crystal, space group, case, functional, remark, result
SnH2F2, P21, "sheet, 2 monolayers", r²SCAN-L, -, ionization potential 6.02 eV
MoNbZr, Imma, "neutral Mo_Zr center, 36-site supercell, all Δμ = 0 relative to the elemental phases", hybrid DFT (HSE06), doubtful: it includes the strain energy of another functional's geometry, energy of formation 1.03 eV
RbSb2, C2/m, "(110) slab, film thickness 8.0 Å", hybrid DFT (HSE06), -, conduction band minimum below the vacuum level 2.36 eV
RuRh2NiAl4, P4mm, -, DFT (PBEsol), -, density of states N(E) averaged over approximately EF ± 0.2 eV 0.276 states/eV per atom; Hill-averaged shear modulus GH 112.1 GPa; VRH-averaged elastic modulus E 283.9 GPa; elastic modulus C11 326.4 GPa; elastic modulus C12 144.7 GPa; elastic modulus C13 131.7 GPa
Al5Ni2Ti, P2/m, "Ga_Al center (site 3 of 4), 1-in-20 replacement", HISS, -, density of states N(E) averaged over approximately EF ± 0.4 eV 0.375 states/eV per atom
Co5Ge, Cmmm, -, PBEsol+DMFT, -, largest local d moment surviving at long times in the paramagnet 0.775 μ_B; largest instantaneous d-shell magnetic moment 1.589 μ_B
Sn2InPdBa, I4mm, -, MACE-MPA-0 (machine-learned potential), -, elastic modulus C44 22.01 GPa; ν (Hill average) 0.316; longitudinal sound velocity vl (polycrystalline) 3.219 km s⁻¹; isotropic aggregate VS 1.669 km s⁻¹; ΘD (elastic) 183.3 K
Al3GaBAs5, R3m, "(11-20) slab, film thickness 5.8 Å", MS-PBEl, doubtful: the gap is so narrow that the bands may be crossed or inverted, calculated Eg 0.08 eV
AlSc2Ag3O6, C2/m, -, DFT (PBEsol), -, cell volume per atom 12.6 Å³/atom
Sc2RuNi, Fm-3m, -, LAK, -, density of states N(E) averaged over approximately EF ± 0.4 eV 0.402 states/eV per atom
HfS, I41md, -, hybrid DFT (HSE06), -, calculated Eg 0.33 eV
BiPd9Nb2, P4/mmm, -, r²SCAN+SOC, -, density of states N(E) averaged over approximately EF ± 0.4 eV 0.661 states/eV per atom
Pd2YGe2, I4/mmm, "(100) slab, film thickness 8.4 Å", DFT (PBEsol), -, specific surface energy 1.47 J m⁻²
InSn2SbTe5, P21, "Hg_Sb center, 1-in-4 replacement", MACE-MPA-0 (machine-learned potential), doubtful: it includes the strain energy of another functional's geometry, ΔE_sub 0.38 eV
WCoMg2O6, R3, "neutral v_O center (site 1 of 2), 40 atoms per supercell", DFT (r2SCAN), -, calculated HOMO-LUMO gap 0.249 eV
Cu2CoTi, Fmmm, -, hybrid DFT (HSE06), -, calculated Eg 0.00 eV
ZnGaInO4, R3m, "Ca_In center, 1-in-4 replacement", DFT (r2SCAN), -, lattice constant a 3.364 Å; c 25.40 Å; average distance from the impurity site to the 6 nearest atoms 2.329 Å; volumetric strain based on volume per atom 1.123 %
VLaO4, P21/c, "In_V center, 12.5% In doping", DFT (PBEsol), -, calculated HOMO-LUMO gap 0.587 eV
Sc3Te4, C2/m, "(110) slab, film thickness 7.8 Å", SOGGA, -, work function 4.11 eV
Ag6GeSO8, I41/amd, "W_Ag center (5-fold site), 1-in-12 replacement", AM05, doubtful: it includes the strain energy of another functional's geometry, ΔE_sub 0.36 eV
ZnHg3Cd2S6, P3m1, "neutral Cd_Zn center, 48 atoms per supercell", hybrid DFT (HSE06), -, calculated maximum bandgap in the neighbourhood of the Fermi energy 1.146 eV; calculated HOMO-LUMO gap 1.146 eV
In2Ce3, Immm, -, PET-OMat-S (machine-learned potential), doubtful: it relaxed to a cell whose proportions differ from the given one's by over 8%, highest Gamma-point phonon wavenumber of the calculated cell 154.0 cm^-1
Sc6GeSe2S3, C2/m, "(010) slab, film thickness 5.6 Å", DFT (r2SCAN), -, density of states N(E) averaged over approximately EF ± 0.2 eV 0.400 states/eV per atom
ZrTi2TaN4, P2/m, -, optB88-vdW, -, density of states N(E) averaged over approximately EF ± 0.4 eV 0.416 states/eV per atom
AlCo2Si2, P-3m1, "As_Co center, 8.33% As doping", r²SCAN+rVV10, -, density of states N(E) averaged over approximately EF ± 0.4 eV 0.256 states/eV per atom
ZnHgCdS3, Pmm2, "Au_Zn center (site 2 of 2), 1-in-4 replacement", DD-RSH-CAM, "doubtful: the moment doesn't fit the electron count, so bands are partly filled on this k-mesh", calculated maximum bandgap in the neighbourhood of the Fermi energy 0.746 eV; calculated HOMO-LUMO gap 0.000 eV; net magnetic moment of the simulation cell (spin only) 0.500 μ_B; maximum site-projected spin moment 0.155 μ_B
Rh3Cr, P63/mmc, "Ni_Cr center, 16.7% Ni doping", DFT (PBEsol), doubtful, net magnetic moment of the simulation cell (spin only) 1.848 μ_B
Al3NiLu3Ge2, P-62m, -, DFT (PBEsol), -, density of states N(E) averaged over approximately EF ± 0.4 eV 0.421 states/eV per atom
Ni4Pt2Co3, C2/m, -, SevenNet-l3i5 (machine-learned potential), -, formation energy from the elements -0.06 eV atom⁻¹
Fe3Pd13, Amm2, -, DFT (r2SCAN), -, lattice constant a 7.683 Å; length of lattice vector b 7.660 Å; c 7.919 Å
Cu3TiS4, P-43m, "neutral H_i center, 32 atoms per supercell", DFT (r2SCAN), -, density of states N(E) averaged over approximately EF ± 0.4 eV 0.601 states/eV per atom
ZnTi4GeC2, P-6m2, "(11-20) slab, film thickness 7.6 Å", hybrid DFT (HSE06), doubtful: it includes the strain energy of another functional's geometry, specific surface energy 2.42 J m⁻²